Simulation summary

## a single Pt adatom on one layer of pseudomorphic Ru on Pt(111)
RPBE results
remark: the same calculation in r2SCAN+rVV10 missed its lab check on metal adatoms; the added element's arrangement is assumed
energy change on adsorbing an isolated atom on the surface (negative if bound): -5.384 eV

## deprotonation of [Sr(SO4)(H2O)7] in water to give [Sr(SO4)(OH)(H2O)5]⁻, H2O and H⁺, ligand, in any protonation state: sulfate
ωB97M-V/SMD//B3LYP-D4 with 12 explicit outer waters results
remark: this method missed its lab check; the method's mean absolute error on like measurements is 1.6 log units
acidity constant pK_a at 25 °C: 15.0
standard Gibbs free energy of reaction at 25 °C: 85.4 kJ mol⁻¹

## the seventh intermediate in the aqueous oxidation of the Ge-Si bond of Ge(OH)3-SiH3 (a cluster model of SiGe) by peracetic acid with HF, 3 further explicit waters, etchant at 1 mol/L, its parts already together, multistep oxidation; at this point: with the bond broken and nothing in its place
ωB97M-V/SMD//B3LYP-D4 results
IAO-derived charge of the germanium center: 0.87 e
IAO charge on the leaving Si: 1.00 e

## AlN in the flat-layer P6_3/mmc-type hexagonal structure (planarity imposed), cation sites 6.25% occupied by Si and 2.08% vacant for charge neutrality, epitaxially strained to the (0001) plane of the wurtzite phase at -1% biaxial strain, single Al44Si3N48 SQS
DFT (PBEsol) results
remark: not checked against measurements
ΔE relative to the wurtzite film: 442.4 meV per formula unit

## added fluorine atom in amorphous Ru70Ta30, in one cell, at the most stable site, with nearby atoms Ta 2.08, Ta 2.10, Ru 2.33, Ru 2.35 Å away
DFT (r2SCAN) results
remark: a learned potential made the glass
wavenumber of the lowest of three localised fluorine modes in a rigid host: 152 cm⁻¹
second-highest of the three vibrational frequencies of F in the frozen host: 292 cm⁻¹
F vib. freq. (highest of 3, fixed host): 429 cm⁻¹

## the transition state of the gas-phase reaction MoH2Cp2 + SiH(NH2)3 → MoH3Cp + Si(NH2)3(cyclo[CHCHCHCHCH]), triplet path; second reactant: a molecular model of a hydride on nitride; surface modeled: silicon nitride
ωB97X-D3(BJ) results
remark: another of the model's groups binds in the highest saddle, which may lie too low
imaginary-mode wavenumber (magnitude): 213 cm⁻¹
length of the additional Mo-Si bond between the two reactants: 3.24 Å
Mayer bond order for the additional inter-reactant Mo-Si bond: 0.16
Σq_Hirshfeld (atoms of reactant 1): -0.01 e
α minus β electron population on the first reactant's atoms: 1.92

## CoSi2 [Fm-3m, #225], C1 (fluorite) structure, fully relaxed tensile deformation in the [211] direction
DFT (r2SCAN) results
remark: past the first instability in r2SCAN
spacing of the Si-Si neighbours stretched most by the load at 17.5% strain in tension: 3.310 Å
spacing of the Si-Si neighbours stretched most by the load at 20% strain in tension: 3.376 Å
spacing of the Si-Si neighbours stretched most by the load at 22.5% strain in tension: 3.441 Å
spacing of the Si-Si neighbours stretched most by the load at 25% strain in tension: 3.489 Å
spacing of the Si-Si neighbours stretched most by the load at 26.2% strain in tension: 3.511 Å
spacing of the Si-Si neighbours stretched most by the load at 27.5% strain in tension: 3.542 Å

## Si(100)-(2×1), with one H on each dimer atom, Mo atom (bonded to O and 4 Cl) of intact adsorbed MoOCl4, coverage 0.85 per nm²
r²SCAN ΔSCF on r²SCAN+rVV10 geometries results
remark: not checked against measurements; partly dissociated, with a bond stretched by over 18%; at best metastable, as a reacted form is lower; a bond of the surface opens; about the mean of a spin-split line; less sure for a transition metal in a compound
ΔEIS(Mo 3d5/2) relative to Mo bonded to O and 4 Cl in gaseous MoOCl4: -3.42 eV

## gaseous Cr(CO)4(PMe3)⁻, doublet, anion of: tetracarbonyl(trimethylphosphine)chromium
ωB97X-D3(BJ) results
E_ZPE: 4.051 eV

## the reaction Al(N(CH3)2)2(Me-amd)* → Al(N(CH3)2)2* + Me-amd* on Al-terminated NiAl(100), Me-amd: N,N'-dimethylacetamidinate
rev-vdW-DF2 results
remark: the barrier may be far too high, as the path may not begin at the reactant's lowest pose
stretched Al-N bond length in the TS geometry (bond breaking): 3.29 Å
TS imaginary mode frequency with a frozen slab (absolute value): 31 cm⁻¹
net QTAIM charge on the adsorbate in the transition state: -2.93 e
E_ZPE(TS) − E_ZPE(IS): -0.03 eV

## otherwise chlorine-terminated Si(001)-2×1 surface, reaction F* + H* → HF(g) (recombinative desorption) at the two atoms of one dimer (Si-F and Ge-H), 2.36 nm² supercell
r²SCAN+rVV10 results
remark: this method missed its lab check on barriers
activation energy: 2.48 eV
Ea,rev (from adsorbed products): 0.05 eV
overall barrier for reaction and desorption, taken as the largest uphill energy difference from any earlier to any later state: 2.84 eV

## amorphous InGaZnO4, O atom (bonded to 3 In and 1 Ga; 3.38 Å from the defect) at an O vacancy holding one H (charge -1; as H on metal; the missing O was bonded to 1 In, 2 Ga and 1 Zn; nearest metals Ga at 1.5 Å, Zn at 1.7 Å, In at 2.4 Å, Ga at 2.5 Å and Ga at 2.9 Å)
HSE06 on r²SCAN geometries results
remark: such values missed their lab check; a learned potential made the glass; it may ionize in a larger cell; metals trap two of the electrons, and in HSE06 such forms are almost never as stable as charge +1
¹⁷O quadrupolar coupling constant C_Q: 2.91 MHz

## RuOF4 + CH3OH → RuO(CH3O)F3 + HF protolysis transition state in the gas phase, singlet reaction channel
ωB97X-D3(BJ) results
imaginary-mode wavenumber (magnitude): 778 cm⁻¹
Σq_Hirshfeld (atoms of reactant 1): -0.12 e

## CsCl-type RuAl bicrystal with Cu-for-Al substitution at its Σ5 (210)[001] symmetric tilt boundary, GB solute coverage = 0.84 atoms nm⁻²
r²SCAN + Landauer transport results
remark: this method missed its lab check on pure metals' clean boundaries; may not be converged
increase in resistance-area product over the clean boundary: -0.060 fΩ m²
RA: 1.75 fΩ m²
mean electron reflectivity: 70.0 %
Landauer conductance divided by cross-sectional area: 0.4007 ×10¹⁵ S/m²

## Nb in place of one Al atom in the top plane of the Al-terminated θ-CuAl2(001) surface, Nb relaxes off the site
BEEF-vdW on rescaled rev-vdW-DF2 geometries results
remark: the same calculation in rev-vdW-DF2 missed its lab check on pure metals
substitution energy E_sub (Nb on the Al site, elemental solid reference states): 0.66 eV
segregation energy relative to the equivalent site 4.7 Å below the surface (negative if this site is favored): 0.49 eV

## gas-phase dissociative ionization e⁻ + NbCl4(OtBu) → NbCl4 + OtBu⁺ (rearranged) + 2 e⁻
B2GP-PLYP-D3(BJ)//ωB97X-D3(BJ) results
remark: not checked against measurements
thermodynamic threshold energy at 0 K: 9.54 eV

## a-InGaZnO (In:Ga:Zn = 1:4:1), O atom (bonded to 2 In and 1 Ga; 3.52 Å from the defect) at an O vacancy holding one H (charge -1; as H on metal; the missing O was bonded to 1 In and 2 Ga; nearest metals Ga at 1.8 Å, Ga at 2.0 Å, In at 2.5 Å, Zn at 3.3 Å and Ga at 3.4 Å)
DFT (r2SCAN) results
remark: such values missed their lab check; a learned potential made the glass; it may ionize in a larger cell; metals trap two of the electrons, and in HSE06 such forms are almost never as stable as charge +1
¹⁷O quadrupolar coupling constant C_Q: 4.95 MHz
asymmetry parameter η of the electric field gradient tensor: 0.56

## amorphous HfO2 with 6.7 OH per nm², surface O atom (bonded to 3 Hf; 3.9 Å below the adsorbate-free surface's top heavy atom) beside reacted SiH3Cl (split into SiH3 (on O) and Cl (on Hf)), coverage 0.84 per nm²
r²SCAN on r²SCAN+rVV10 geometries results
remark: one small patch, and a learned potential made the glass; other products may be lower
ground-state Bader charge of O: -1.27 e
Bader charge on core-ionised O, counting the hole's positive charge: -0.78 e

## SiBr2Cl2 on the Si-terminated ZrSi2(021) surface (axes c < a < b)
rev-vdW-DF2 results
remark: this method missed its lab check on binding energies
ΔG of adsorption at 200 °C and a pressure of 10 Pa, harmonic adsorbate model: 0.85 eV
ΔG of adsorption at 300 °C and a pressure of 10 Pa, harmonic adsorbate model: 1.10 eV
ΔG of adsorption at 400 °C and a pressure of 10 Pa, harmonic adsorbate model: 1.36 eV

## Mo(CH2CHCHCH2)3* dissociation into Mo(CH2CHCHCH2)2* and CH2CHCHCH2* on O-precovered Mo(110) (11.4 O/nm²), surface cell area 1.75 nm²
harmonic transition-state theory on RPBE//rev-vdW-DF2 results
remark: the layer has a lower arrangement that the search missed; the barrier may be far too high, as the path may not begin at the reactant's lowest pose; the layer rearranges into a higher form than its reference, and a lower one may exist; only an estimate, as no saddle converged; may be too fast, as any rise to the separated fragments isn't counted
log10 of the forward rate constant in s⁻¹ at 200 °C: -7.5
log10 of the forward rate constant in s⁻¹ at 300 °C: -3.8
log10 of the forward rate constant in s⁻¹ at 400 °C: -1.2

## amorphous In-Ga-Zn oxide (In:Ga:Zn = 1:1:2), O atom (bonded to 2 Ga and 1 Zn; 2.85 Å from the defect) (the higher in coupling of 2 such) at interstitial H (charge -1; as a hydroxyl; nearest metals Zn at 2.5 Å, Ga at 2.5 Å, Zn at 2.6 Å, Ga at 2.7 Å and Zn at 2.8 Å)
HSE06 on r²SCAN geometries results
remark: such values missed their lab check; a learned potential made the glass; metals trap two of the electrons, and in HSE06 such forms are almost never as stable as charge +1; includes a lasting rearrangement of the glass
¹⁷O quadrupolar coupling constant C_Q: 6.17 MHz

## polar orthorhombic (Pca21) Hf0.25Zr0.75O2 with Y on 6.25% of the cation sites and compensating vacancies on 1.56% of the O sites, stress-free, one quasi-random Zr23Hf7Y2O63 cell
DFT (PBEsol) results
remark: not checked against measurements
average high-frequency dielectric constant ε∞: 5.33

## monoclinic (P21/c) Hf0.5Zr0.5O2 with Si on 6.25% of the cation sites and Ce on 6.25% of the cation sites, stress-free, one quasi-random Hf14Zr14Si2Ce2O64 cell
HSE06 on r²SCAN+rVV10 geometries results
remark: not checked against measurements; the monoclinic phase is strongly distorted
top of the occupied states relative to that of the polar Pca2_1 phase, anion-aligned: -0.07 eV
conduction band edge relative to that of the polar Pca21 phase, with levels aligned at the anions: -0.15 eV

## amorphous In-Ga-Zn oxide (In:Ga:Zn = 3:2:1), Ga atom (neighbours O at 1.83, 1.85, 1.87 and 1.90 Å; nearest metal In at 3.11 Å; 2.25 Å from the defect) at interstitial H (charge +1; as a hydroxyl; nearest metals Ga at 2.2 Å, Ga at 2.4 Å, Zn at 2.5 Å, In at 3.0 Å and In at 3.0 Å)
DFT (r2SCAN) results
remark: not checked against measurements; a learned potential made the glass; without the cell's charged background, about 0.2 eV higher per unit of positive charge; with the core hole its sign may differ
initial-state ΔBE(Ga 1s) vs. the Ga mean in the defect-free film: 0.61 eV
Ga 1s binding energy shift in the initial-state approximation, relative to the same atom without the defect: 0.40 eV

## clean NiSi(010) surface (indexed in Pnma with b as the shortest axis), C atom (bonded to N and 3 C; C-N 1.49 Å, C-C 1.53 Å) of intact adsorbed SiH2(NHtBu)2, at a coverage of 0.44/nm²
RPBE ΔSCF on r²SCAN+rVV10 geometries results
remark: not checked against measurements; the thin slab distorts; the surface is metastable, as it has a lower form
core-level C 1s binding-energy shift (relative to C bonded to N and 3 C in gaseous SiH2(NHtBu)2, after adding the adsorbate-free surface's work function): -0.26 eV

## β-Si3N4(0001) with 6.0 NH2 and 6.0 NH per nm², band of the Si-N stretch of NH2 bonded to Si (mixed with the motion of the slab's own bonds; 5 modes per cell) at the reacting site before the step Mo(CO)6 → Mo(CO)5* + CO, 1.5 nm² cell
DFT (PBEsol) results
average length of the bonds undergoing the stretching vibration: 1.732 Å

## Ge–Si scission in SiGe by F⁻(aq) with NH4⁺(aq) (cluster model: GeH2(OH)-SiH3), microsolvated by 3 additional H2O, c(preassociated etchant) = 1 mol/L, associative path
ωB97M-V/SMD//B3LYP-D4 results
remark: this method missed its lab check
free energy of the pre-reaction complex with respect to the isolated reactants at 25 °C: 25.9 kJ mol⁻¹
relative free energy ΔG of the adduct IM1 at 25 °C (separated reactants taken as zero): 31.2 kJ mol⁻¹
free energy of intermediate 2, with the bond cleaved and a new group on the centre, relative to the isolated reactants at 25 °C: 130.7 kJ mol⁻¹
Gibbs free energy change at 25 °C from the isolated reactants to the third transition state (transfer of hydrogen): 135.0 kJ mol⁻¹
G(product complex) − G(separated reactants) at 25 °C: 20.0 kJ mol⁻¹

## AlF3, primary Al recoil, α-AlF3, 6 F neighbours, 176-atom supercell at 0 K, PKA direction [-0.73 1 -0.27 0.68], 43° from the closest bond direction, impact parameter 0.8 Å with the F atom 3.6 Å ahead, single trajectory at E_PKA = 29.7 eV
HSE06 on r²SCAN geometries results
remark: not checked against measurements
highest potential energy of any trajectory frame, referenced to the ideal crystal: 21.40 eV

## clean germanium (100) surface with p(2×2) dimer buckling, gain peak (mostly the antisymmetric deformation of CH3 bonded to N) in the infrared difference spectrum (after less before, reacting groups only, field normal to the surface, 20 cm-1 line width) of the step Hf(NEtMe)4 → Hf(NEtMe)3* + NEtMe*, cell area 1.3 nm²
r²SCAN+rVV10 results
remark: the product may have lower forms
harmonic wavenumber: 1464 cm⁻¹

## the reaction Ti(CH3)Cl3* + Si* → Ti(CH3)Cl2* + SiCl* on Si/Ti-terminated C54-TiSi2(131) (axes a < b < c)
r²SCAN+rVV10//rev-vdW-DF2 results
remark: the same calculation in rev-vdW-DF2 missed its lab check; the barrier may be too low, as DFT didn't follow the whole path
reaction barrier referenced to the separately adsorbed reactants: 0.99 eV

## lone C ad-atom on Hf(0001)
r²SCAN+rVV10 results
remark: not checked against measurements; the adatom is metastable, as it's lower once it enters or rearranges the surface; the program warned about an electronic state; the slab's magnetism may be an artefact
energy change on adsorbing an isolated atom on the surface (negative if bound): -8.250 eV

## the reaction NiCl2* + H* → NiCl* + HCl* on Al-terminated Ni2Al3(10-11)
r²SCAN+rVV10//rev-vdW-DF2 results
remark: the same calculation in rev-vdW-DF2 missed its lab check; the saddle is only one stage's, and another may be higher; DFT didn't follow the whole path
reaction barrier referenced to the separately adsorbed reactants: 2.30 eV